Computed values

According to PBE, orthorhombic SrPbHf2O6 (Pmm2, No. 25) (-3% (001) biaxial strain) has a longest center-to-vertex distance in the Sr coordination polyhedron of 3.354 Å and a strain component in the direction normal to (001) of 4.394 %.

At the PBEsol level, Ba2SrTi3O9 (Amm2) (+1.2% biaxial strain in the (001) plane) shows a longest center-to-vertex distance in the Sr coordination polyhedron of 2.855 Å and a strain component in the direction normal to (001) of -0.626 %.

At the r2SCAN level, orthorhombic BaSrZr2O6 (Imm2, No. 44) (at 4 gigapascals) shows a longest center-to-vertex distance in the Sr coordination polyhedron of 2.647 Å and a ΔV/V of -2.362 %.

At the r2SCAN level, orthorhombic perovskite strontium zirconium oxide (Pnma, No. 62) (-3% uniaxial deformation along [010]) shows a longest center-to-vertex distance in the Sr coordination polyhedron of 2.920 Å and a mean transverse strain ε_trans of 0.733 %.

At the r2SCAN level, Sr2HfTiO6 (Amm2) (-1.2% uniaxial strain along [100]) shows a longest center-to-vertex distance in the Sr coordination polyhedron of 3.084 Å and a mean transverse strain ε_trans of 0.349 %.

At the r2SCAN level, orthorhombic SrCaTa2O6 (Imm2, No. 44) (-3.6% (001) biaxial strain) shows a longest center-to-vertex distance in the Sr coordination polyhedron of 3.330 Å and a strain component in the direction normal to (001) of 3.129 %.

According to PBE, orthorhombic BaSrCoNiO5 (Pmmm, No. 47) (-3% (100) biaxial strain) has a longest center-to-vertex distance in the Sr coordination polyhedron of 2.706 Å and a strain component in the direction normal to (100) of 3.068 %.

At the r2SCAN level, orthorhombic K2Sr8Si3S5 (Fmm2, No. 42) (at 1.5 gigapascals) shows a longest center-to-vertex distance in the Sr coordination polyhedron of 3.138 Å and a ΔV/V of -5.476 %.

According to PBEsol, orthorhombic ordered Sr5Ge1.5Si1.5 (F222, No. 22) (-1.5% (100) biaxial strain) has a longest center-to-vertex distance in the Sr coordination polyhedron of 3.396 Å and a strain component in the direction normal to (100) of 0.695 %.

At the PBEsol level, SrFePt (Imma) (+1.2% uniaxial strain along [100]) shows a longest center-to-vertex distance in the Sr coordination polyhedron of 3.410 Å and a mean transverse strain ε_trans of -0.391 %.

According to r2SCAN, orthorhombic Sr4Fe4O11 (Cmmm, No. 65) (-1% uniaxial deformation along [001]) has a longest center-to-vertex distance in the Sr coordination polyhedron of 2.969 Å and a mean transverse strain ε_trans of 0.239 %.

According to PBE, BaSrAl8 (Cmmm) has a longest center-to-vertex distance in the Sr coordination polyhedron of 3.612 Å.

According to PBE, orthorhombic strontium tin oxide (Pnma, No. 62) (+1% uniaxial deformation along [010]) has a longest center-to-vertex distance in the Sr coordination polyhedron of 2.887 Å and a mean transverse strain ε_trans of -0.278 %.

According to PBEsol, Sr2Cu3O5 (Immm) (-2% biaxial strain in the (100) plane) has a longest center-to-vertex distance in the Sr coordination polyhedron of 2.704 Å and a strain component in the direction normal to (100) of 1.967 %.

According to PBEsol, orthorhombic SrPbTi2O6 (Pmm2, No. 25) (-0.75% (010) biaxial strain) has a longest center-to-vertex distance in the Sr coordination polyhedron of 2.890 Å and a strain component in the direction normal to (010) of 0.489 %.

According to PBE, monoclinic Sr4ScNbO8 (C2/m, No. 12) (+0.5% uniaxial deformation along [010]) has a longest center-to-vertex distance in the Sr coordination polyhedron of 3.012 Å and a mean transverse strain ε_trans of -0.107 %.

According to r2SCAN, orthorhombic SrCaC2O6 (Pmc21, No. 26) (+0.75% (001) biaxial strain) has a longest center-to-vertex distance in the Sr coordination polyhedron of 2.809 Å and a strain component in the direction normal to (001) of -0.854 %.

At the PBEsol level, SrRuO3 (Imma) shows a longest center-to-vertex distance in the Sr coordination polyhedron of 2.553 Å.

At the PBE level, orthorhombic SrTiPt2Ga2 (Imm2, No. 44) (at 1 gigapascals) shows a longest center-to-vertex distance in the Sr coordination polyhedron of 3.824 Å and a ΔV/V of -1.181 %.

According to PBEsol, orthorhombic Sr3Ca3Au2Hg2 (Amm2, No. 38) has a longest center-to-vertex distance in the Sr coordination polyhedron of 3.878 Å.

According to PBE, orthorhombic SrAl2HfO6 (Imm2, No. 44) (-4.5% uniaxial deformation along [100]) has a longest center-to-vertex distance in the Sr coordination polyhedron of 2.487 Å and a mean transverse strain ε_trans of 1.049 %.

According to PBEsol, BaSrTi2O6 (Cm) (-1% biaxial strain in the (001) plane) has a longest center-to-vertex distance in the Sr coordination polyhedron of 2.819 Å and a strain component in the direction normal to (001) of 1.365 %.

According to PBEsol, Sr2BiNbO6 (Pmm2) (at 12 GPa) has a longest center-to-vertex distance in the Sr coordination polyhedron of 2.509 Å and a ΔV/V of -14.35 %.

According to PBEsol, orthorhombic SrBiO2I (Cmcm, No. 63) has a longest center-to-vertex distance in the Sr coordination polyhedron of 2.466 Å.